Calculations on a threefold-coordinated Si atom with one dangling bond and three Si neighbours, near the interface between Si2N2O and Si(001) (1.0 Å into the Si from interface 2, total charge 0, reaction: Si• + HF → Si-F + H) with r2SCAN (remark: one path at one site in one model; a route with other bond changes is lower; the released atom ends up bonded, not free; not checked against measurements) yield a saddle-point energy relative to the neutral dangling bond and HF at infinite separation of 1.35 eV.